First-principles data

Crystal  Symmetry  Case  Functional  Remark  Result
Al5P4As  No. 119  -3.6% [100] uniaxial strain  r2SCAN meta-GGA  without LO-TO splitting  highest zone-center phonon 495 cm⁻¹
wurtzite MgS  P63mc  -  GGA-PBEsol  -  mean lattice thermal conductivity at 300 K 29.67 W/(m K); lattice thermal conductivity across the c axis at 300 K 29.28 W/(m K); lattice thermal conductivity along the c axis at 300 K 30.45 W/(m K); mean lattice thermal conductivity at 300 K with a single isotope of each element 31.01 W/(m K)
Ag3PSe4  P-43m  -  TPSS  -  calculated band gap 0.0 eV
BaMgAg2V2O8  No. 147  +2.25% [1-100] uniaxial strain  HSE06 hybrid DFT  -  lattice constant c 7.217 Å; density 5.226 g/cm³; mean distance to the nearest neighbour 1.902 Å; shortest distance from V to its first shell of neighbours 1.661 Å; longest distance from V to its first shell of neighbours 1.724 Å; mean transverse strain -0.766 %
antifluorite Mg2C  -  +1.5% biaxial strain parallel to (001)  BLYP  doubtful  mean electronic relative permittivity 8.848; long-wavelength refractive index (mean over directions) 2.975
Ta2SiC  No. 194  in the Ta2GaC lattice  HSE06 hybrid DFT  -  calculated band gap 0.0 eV
LaCu2Ga3  No. 191  -  HSEsol  without LO-TO splitting  highest zone-center phonon 251 cm⁻¹
Mg3Be2CdTe6  No. 8  -  r2SCAN meta-GGA  -  mean electronic relative permittivity 5.970; long-wavelength refractive index (mean over directions) 2.443
Sc2InN3  No. 164  -0.5% [0001] uniaxial strain  r2SCAN meta-GGA  without LO-TO splitting  highest zone-center phonon 634 cm⁻¹
PtRhAl2  No. 139  -  PET-OMat-S (machine-learned potential)  -  bulk modulus 188 GPa
Pt3Ni2  C2/m  -  r2SCAN meta-GGA  -  volume 14 Å³ per atom
Ta2GeB  No. 194  -  GGA-PBEsol  -  density of states within about 0.2 eV of the Fermi level 0.468 states/eV per atom; shear modulus (Hill average) 86.85 GPa; Young's modulus (Hill average) 228.7 GPa; elastic constant C11 262.8 GPa; elastic constant C12 184.3 GPa; elastic constant C13 160.9 GPa
TaHfRu6  No. 123  -  BEEF-vdW  -  density of states within about 0.2 eV of the Fermi level 1.259 states/eV per atom
PrAuSi  No. 186  -  PBEsol+SOC  -  magnetic moment 0.7 μB per atom
Ca3Ag2Si  No. 123  in the Ca3Ag2Ga lattice  HSE06 hybrid DFT  -  calculated band gap 0.0 eV
MgAgO2  Cmmm  -  SCAN  -  density of states within about 0.2 eV of the Fermi level 0.248 states/eV per atom